{"compound": "zirconium sulfide ZrS2", "space_group": "R-3m, No. 166", "method": "r2SCAN+rVV10", "formation energy from the elements [eV atom⁻¹]": -1.79, "measured": "ZrS2 (P-3m1): formation enthalpy = -1.99 eV/atom (298 K)"}
{"compound": "YbRhF6", "space_group": "Fm-3m", "method": "r2SCAN", "onset of opposite-spin states below the top of the valence band [eV]": 0.04, "energy of the other spin channel's band edge above the conduction band minimum [eV]": 2.22}